{"compound": "SiMe3(OH) adsorbed on bare NiSi(010), in the setting Pnma, whose b is the shortest axis", "system": "coverage 0.89 per nm², intact", "method": "r2SCAN+rVV10", "remark": "the thin slab distorts; the surface is metastable, as it has a lower form", "net Bader charge on the adsorbate [e]": -0.14, "work function change on adsorption [eV]": -1.13}
{"compound": "gaseous Al(O2CH)", "system": "name: (formato)aluminium", "method": "PBE0-D3(BJ)//ωB97X-D3(BJ)", "remark": "not checked against measurements", "vertical ionization energy [eV]": 8.49, "adiabatic ionization energy [eV]": 8.19}
{"compound": "the reaction Rh(acac)(CO)2* + H* → Rh(CO)2* + Hacac* on Rh(211)", "system": "Hacac: acetylacetone (enol), acac: acetylacetonate", "method": "harmonic transition-state theory on optB88-vdW//rev-vdW-DF2", "remark": "the same calculation in rev-vdW-DF2 missed its lab check on barriers", "log10 of the forward rate constant in s⁻¹ (200 °C, per site at unit coverages)": 4.5, "log10 of the forward rate constant in s⁻¹ (300 °C, per site at unit coverages)": 6.0, "log10 of the forward rate constant in s⁻¹ (400 °C, per site at unit coverages)": 7.1, "log10 of the backward rate constant in s⁻¹ (300 °C, per site at unit coverages)": 8.3}
{"compound": "reaction MoO2Cl2* + H* → MoO2Cl* + HCl* on Si-terminated tetragonal MoSi2(112) precovered with 7.3 H per nm²", "system": "cell cross-section 1.24 nm^2", "method": "r2SCAN+rVV10//rev-vdW-DF2", "remark": "the same calculation in rev-vdW-DF2 missed its lab check on clean surfaces' barriers; the surface itself rearranges; the layer rearranges into a higher form than its reference, and a lower one may exist; an adsorbed state may be short-lived; it may split as it lands; the barrier may be far too high, as the path may not begin at the reactant's lowest pose", "activation barrier from the separately adsorbed reactants [eV]": 2.64}
{"compound": "a-GaZnO (Ga:Zn = 1:5)", "system": "O atom (bonded to 4 Zn at 1.97 to 2.03 Å), no defects, quench #1", "method": "r2SCAN", "remark": "such values missed their lab check; a learned potential made the glass", "quadrupole coupling C_Q of ¹⁷O [MHz]": 3.87, "field-gradient asymmetry η": 0.31}
{"compound": "F on O's site in amorphous Ga-Zn oxide (Ga:Zn = 1:2)", "system": "at an O site originally bonded to Ga at 1.86 Å, Ga at 1.87 Å, Zn at 2.00 Å, Fermi level at the conduction band minimum, against ½F2 and ½O2", "method": "r2SCAN", "remark": "a learned potential made the glass; not checked against measurements; one site in one model", "formation energy (charge +1) [eV]": -0.44}
{"compound": "ScCo2Si2", "space_group": "I4/mmm", "system": "r2SCAN structure", "method": "r2SCAN + Boltzmann transport with a constant mean free path", "remark": "this method missed its lab check; a component's sign depends on the scattering that is assumed", "ordinary weak-field Hall coefficient at 295 K (negative if electron-like) (field along a) [×10⁻¹⁰ m³/C]": 3.68, "ordinary weak-field Hall coefficient at 295 K (negative if electron-like) (field along c) [×10⁻¹⁰ m³/C]": -0.238, "ordinary weak-field Hall coefficient at 295 K (negative if electron-like) (averaged over directions) [×10⁻¹⁰ m³/C]": 2.37}
{"compound": "clean (110) facet of W", "system": "reaction Hf(MeCp)2Me(OMe) → C14H19HfO* + H* (by C-H scission; Hf(MeCp)2Me(OMe) = methoxo(methyl)bis(methylcyclopentadienyl)hafnium) at a full inhibitor layer of ethanol (bound by EtOH → C2H5O* + ½ H2; 6.7 per nm²), less one molecule per cell,, surface cell area 1.48 nm², p = 10 Pa", "method": "transition-state theory on r2SCAN+rVV10", "remark": "not checked against measurements; a product has no bond to the surface, and might desorb; assumes that the H is carried off; the reference layer relaxed to a lower form; with estimated vibrations", "log10 of the net rate per site in s⁻¹, ignoring competing reactions (150 °C)": -18.1, "log10 of the net rate per site in s⁻¹, ignoring competing reactions (250 °C)": -15.5, "log10 of the net rate per site in s⁻¹, ignoring competing reactions (350 °C)": -13.7}
{"compound": "isolated Bi adatom on Mo(110)", "method": "transition-state theory on RPBE with r2SCAN+rVV10's prefactor", "remark": "the same calculation in r2SCAN+rVV10 missed its lab check on barriers", "rate per path of hopping in the easiest direction (25 °C) [s⁻¹]": 28000, "rate per path of hopping in the easiest direction (100 °C) [s⁻¹]": 990000, "rate per path of hopping in the easiest direction (250 °C) [s⁻¹]": 5.7e+07, "rate per path of hopping in the easiest direction (400 °C) [s⁻¹]": 5.4e+08}
{"compound": "gaseous LaCl2Br", "system": "name: bromodichlorolanthanum", "method": "CCSD(T)//ωB97X-D3(BJ)", "remark": "not checked against measurements", "adiabatic ionization energy [eV]": 9.83, "vertical electron affinity [eV]": 1.46, "adiabatic electron affinity [eV]": 1.55, "anion vertical detachment energy [eV]": 1.67}
{"compound": "Ge–Ge bond-breaking reaction between HF2⁻ and GeH(GeH3)(SiH3)-GeH3, a cluster model for SiGe, in water", "system": "direct reaction in 1 M etchant without forming an adduct, 3 extra explicit solvent waters", "method": "r2SCAN-D4/SMD//B3LYP-D4", "remark": "this method missed its lab check", "Gibbs energy of the reactant complex relative to the separated reactants (25 °C) [kJ/mol]": 30.1, "Gibbs energy of the transition state relative to the separated reactants (Ge-F forms, Ge-Ge breaks and H transfer, 25 °C) [kJ/mol]": 149.9, "Gibbs energy of the product complex relative to the separated reactants (25 °C) [kJ/mol]": 50.4}
{"compound": "gaseous IrMe(CO)4", "system": "name: tetracarbonyl(methyl)iridium", "method": "ωB97M-V//ωB97X-D3(BJ)", "C 2p share of the extra electron's orbital in the relaxed anion [%]": 54, "O 2p share of the extra electron's orbital in the relaxed anion [%]": 24, "Ir 5d share of the extra electron's orbital in the relaxed anion [%]": 10, "C 2s share of the extra electron's orbital in the relaxed anion [%]": 7, "share of the extra electron's orbital in the relaxed anion that lies outside the free atoms' occupied shells [%]": 5, "root-mean-square radius of the extra electron's orbital in the relaxed anion [Å]": 2.1}
{"compound": "amorphous In-Ga-Zn oxide (In:Ga:Zn = 1:1:2)", "system": "O atom (neighbours Ga at 1.84 Å (which has 5 O), Zn at 1.98 Å (4 O), In at 2.11 Å (5 O), In at 2.35 Å (6 O)), defect-free, quenched sample 3, 1 eV broadening, energy scale calibrated to ZnO's measured peak", "method": "r2SCAN with half a core hole", "remark": "not checked against measurements; a learned potential made the glass", "peak cross-section of the O K-edge absorption (1st of 2 peaks) [Mb]": 1.09, "peak cross-section of the O K-edge absorption (2nd of 2 peaks) [Mb]": 0.74}
{"compound": "amorphous InGaZnO4 surface at a coverage of 6.9 OH per nm²", "system": "N atom (bonded to 2 H and C, and to Ga of the surface; donating an H bond to O) of intact adsorbed aniline, coverage = 0.86/nm2", "method": "r2SCAN ΔSCF on r2SCAN+rVV10 geometries", "remark": "its lab check passed, but had no case like this; one small patch, and a learned potential made the glass; the surface is metastable, as it has a lower form", "core-level N 1s binding energy (from the vacuum level of the adsorbate-free surface, calibrated to one measured line) [eV]": 405.05}
{"compound": "alpha-SnO", "system": "point defect Ru_i, μ_Ru − μ_Ru(elemental) = 0 eV", "method": "r2SCAN+rVV10 with HSE06 band edges", "remark": "an unsure finite-size correction; a lower state may be missing; not checked against measurements", "formation energy with Fermi level at valence band top (charge +2) [eV]": 2.88, "formation energy with Fermi level at valence band top (charge +1) [eV]": 3.04, "formation energy with Fermi level in mid gap [eV]": 3.15}
{"compound": "interstitial H in amorphous In-Sn-Zn oxide (In:Sn:Zn = 3:1:2)", "system": "charge +1, as a hydroxyl whose O is bonded to In at 2.15 Å, In at 2.19 Å, Zn at 2.37 Å, with the next O 1.9 Å from H", "method": "r2SCAN", "remark": "a learned potential made the glass; this method's wavenumbers just missed their lab check", "harmonic O-H stretch wavenumber [cm-1]": 3294, "O-H bond length [Å]": 0.989, "Bader charge of H [e]": 0.63}
{"compound": "gaseous HfCl4", "system": "name: hafnium tetrachloride", "method": "ωB97M-V//ωB97X-D3(BJ)", "Cl 3p share of the orbital emptied by vertical ionization [%]": 100, "root-mean-square radius of the orbital emptied by vertical ionization [Å]": 2.4}
{"compound": "bare Ir(111)", "system": "N atom (bonded to 2 C and Ta, and to Ir of the surface; one of 3 alike) of intact adsorbed Ta(NMe2)5, coverage 0.98 per nm²", "method": "RPBE ΔSCF on r2SCAN+rVV10 geometries", "remark": "its lab check passed, but had no case like this; partly dissociated, with a bond stretched by over 18%", "core-level N 1s binding energy (from the Fermi level, calibrated to one measured line) [eV]": 398.55}
{"compound": "fluorine-modified silicon (100) (starting surface: clean, p(2×2) asymmetric dimers, amount added: 8.5 atoms/nm²)", "system": "recoil ejection of F from the surface, 6.833 eV F recoil perpendicular to and away from the surface, outermost site, 1 F–Si surface bond, cell area 1.18 nm², 0 K, one run", "method": "r2SCAN molecular dynamics", "magnetic moment within the F's atomic spheres (at 6.78 fs) [μB]": 0.00, "magnetic moment within the F's atomic spheres (at 15.08 fs) [μB]": 0.00, "magnetic moment within the F's atomic spheres (at 25.89 fs) [μB]": 0.38, "magnetic moment within the F's atomic spheres (at 37.49 fs) [μB]": 0.53, "magnetic moment within the F's atomic spheres (at 54.84 fs) [μB]": 0.59, "magnetic moment within the F's atomic spheres (at 74.4 fs) [μB]": 0.62}
{"compound": "surface-hydroxylated m-ZrO2(-111) (4.5 OH_br/nm²)", "system": "O atom (in C5H7O2; bonded to C, and to Zr of the surface) of reacted acetylacetone (enol) (split into C5H7O2 (on Zr) and H (on O)), coverage = 0.75/nm2", "method": "r2SCAN on r2SCAN+rVV10 geometries", "remark": "other products may be lower", "Bader charge of O (ground state) [e]": -1.25, "Bader charge of O (with the core hole, counting its charge) [e]": -0.75, "adsorbate's gain of Bader electrons with the core hole (which overstates the charge transfer)": 0.20}
{"compound": "reaction Al(acac)Cl2* → Al(acac)Cl* + Cl* on Al-terminated θ-CuAl2(001)", "system": "acac: acetylacetonate", "method": "harmonic transition-state theory on rev-vdW-DF2", "remark": "this method missed its lab check on barriers", "log10 of the reaction probability per collision from the gas (300 °C)": 0.0}
{"compound": "amorphous HfO2 with 6.7 OH per nm²", "system": "HfCl4 adsorbed on a full inhibitor layer of ethanethiol (bound by EtSH + OH* → C2H5S* + H2O; 3.3 per nm²), 1.19 nm² cell", "method": "optB88-vdW//r2SCAN+rVV10", "remark": "not checked against measurements; includes a rearrangement of the surface; one patch of a glass that a learned potential made", "molecular adsorption energy (negative if bound) [eV]": -1.37}
{"compound": "gas-phase dissociative ionization e⁻ + GaMe(OSiMe3) → GaMe + OSiMe3⁺ (rearranged) + 2 e⁻", "method": "r2SCAN-D4//ωB97X-D3(BJ)", "remark": "not checked against measurements", "thermochemical threshold energy at 0 K [eV]": 9.29}
{"compound": "amorphous SiO2 with 4.1 OH per nm²", "system": "C atom (bonded to 3 H and In; C-In 2.16 Å) of intact adsorbed InMe3, coverage 0.69 per nm²", "method": "PBEsol ΔSCF on r2SCAN+rVV10 geometries", "remark": "its lab check passed, but had no case like this; one small patch, and a learned potential made the glass; the surface is metastable, as it has a lower form", "core-level C 1s binding energy (from the vacuum level of the adsorbate-free surface, calibrated to one measured line) [eV]": 288.74}